Calculated properties

Pd-Ag compound PdAg2 in P-3m1 by PBEsol => lowest optical phonon frequency at Γ (imaginary shown as negative) 73.14 cm⁻¹
Bi2OS2 in P4/nmm, shear strain of +4.5% between the [001] and [100] directions by PET-OMat-S+D3(BJ) (machine-learned potential) => lowest optical phonon frequency at Γ (imaginary shown as negative) 24.40 cm⁻¹